Task: estimate the PBEsol result for a single Co adatom on two layers of pseudomorphic Ir on Rh(111) (remark: not checked against measurements; the added element's arrangement is assumed).
Answer: adatom migration barrier for hopping in the most favorable direction 0.263 eV

Q: What does r2SCAN+rVV10 in VASP give for a single Mo_ad on Mo-substituted Cu(111) (top-layer Mo atomic fraction 0.25) (remark: not checked against measurements; functionals disagree on its spin; the added element's arrangement is assumed)?
A: The adatom migration barrier for hopping in the most favorable direction is 0.463 eV.

Task: estimate the rev-vdW-DF2 result for a single Ag adatom on bare TaC(100) (remark: the same calculation in r2SCAN+rVV10 missed its lab check on barriers).
Answer: adatom migration barrier for hopping in the most favorable direction 0.075 eV

Task: estimate the r2SCAN+rVV10 result for an individual gold atom adsorbed on the (0001) surface of titanium under an equibiaxial compressive strain of 1.5% (remark: not checked against measurements).
Answer: adatom migration barrier for hopping in the most favorable direction 0.075 eV

Task: estimate the PBEsol result for a single Mn adatom on Mg(0001) (remark: the same calculation in r2SCAN+rVV10 missed its lab check on barriers).
Answer: adatom migration barrier for hopping in the most favorable direction 0.025 eV

Task: estimate the r2SCAN+rVV10 result for one adsorbed Ti atom on an Pt(100) substrate (remark: this method missed its lab check on barriers; the adatom is metastable, as it's lower once it enters or rearranges the surface).
Answer: adatom migration barrier for hopping in the most favorable direction 1.442 eV and barrier for replacement of a surface-layer atom by the adatom (exchange process) 0.543 eV

Task: estimate the PBEsol result for a single Pt adatom on W(211) (remark: the same calculation in r2SCAN+rVV10 missed its lab check on barriers).
Answer: adatom migration barrier for hopping in the most favorable direction 0.454 eV

Task: estimate the r2SCAN+rVV10 result for one adsorbed P atom on an Os(0001) substrate (remark: this method missed its lab check on barriers).
Answer: adatom migration barrier for hopping in the most favorable direction 0.556 eV